Computed values

r²SCAN+U gives a random alloy of MnCaSiO4 [Pnma] a net spin moment m_s of 0.00 μB per atom.
r²SCAN gives NbPdPt intermetallic [Pmmm, orthorhombic] an EFG V_zz (Pt) of 8.41 ×10²¹ V/m² and a platinum electric field gradient (EFG) asymmetry parameter of 0.05.
r²SCAN+rVV10 gives BaZn intermetallic [P6₃/mmc, hexagonal] a density of electronic states at ε_F of 0.43 per eV per atom.
r²SCAN predicts that CaV2Al4 [I4/mmm] has a hull distance of 26 meV per atom.
r²SCAN gives the cesium osmium iridium phosphide CsOsIrP₂ [I4̄m2, tetragonal] an EFG V_zz (Os) of 17.8 ×10²¹ V/m² and an osmium electric field gradient (EFG) asymmetry parameter of 0.00.
HSE06 + spin-orbit coupling predicts that electrons in the conduction band of Cu₂La₂O₂TeSe [P4mm, tetragonal] has a thermoelectric power (TEP) at 300 K with doping of 1e+18 per cubic centimetre of -433 uV/K, a thermoelectric power (TEP) at 300 K with doping of 1e+19 per cubic centimetre of -250 uV/K, a thermoelectric power (TEP) at 300 K with doping of 1e+20 per cubic centimetre of -115 uV/K and a thermoelectric power (TEP) at 300 K with doping of 1e+21 per cubic centimetre of -53 uV/K.
r²SCAN predicts that Y₂PdAu intermetallic [P4/mmm, tetragonal] has an EFG V_zz (Au) of -1.02 ×10²¹ V/m², a gold electric field gradient (EFG) asymmetry parameter of 0.00, a magnitude of the Au quadrupole coupling constant of 13.5 MHz and a highest Au NQR frequency of 6.76 MHz.
r²SCAN predicts that Fe₆O₇F₅ [C2, monoclinic] has a Curie temp. of 362 K and a mean-field estimate of the ordering temperature of 821 K.
r²SCAN with HSE06 band edges predicts that Lu on InGaAs2(001) (remark: this method failed a lab check: a barrier's change between two contacts on one III–V crystal; this method failed a lab check: a barrier's change between two nitrides or other such compounds on Si or Ge) has an electron injection barrier of -0.47 eV and a hole injection barrier of 0.99 eV.
G₀W₀@r²SCAN, plus r²SCAN's shift by spin-orbit coupling predicts that pyrite-type osmium disulfide [Pa3̄, cubic] (r²SCAN-relaxed geometry) has a theoretical smallest direct gap of 0.58 eV.
r²SCAN with HSE06 band edges predicts that a substitutional carbon impurity at the oxygen site (CO) in calcium diselenite [Pbca, orthorhombic] (Wyckoff 8c, x = 0.21, y = 0.21, z = 0.01, in the chemical potential limit that most favors the defect) (remark: further charges may be stable) has a defect formation energy ΔH_D,q (q = +3, E_F = E_V) of 1.52 eV.
r²SCAN with HSE06 band edges gives a substitutional carbon impurity at the oxygen site (CO) in barium titanium oxide Ba₄Ti₃O₁₀ [Fmm2, orthorhombic] (Wyckoff 8d, x = 0.24, y = 0, z = 0.27) (remark: further charges may be stable) a (4+/0) CTL below the CBM of 1.20 eV.